Simulation summary

La$_4$O$_3$S$_3$ (space group P2/m, no. 10), at 3 GPa by PBEsol -> first-shell S bond distance (max.) 2.969 Å, ΔV/V$_0$ -3.809 %
Mg$_5$ZnS$_6$ (space group C2/m, no. 12), -2% uniaxial strain along [100] by r2SCAN -> first-shell S bond distance (max.) 2.606 Å, average Poisson strain 0.438 %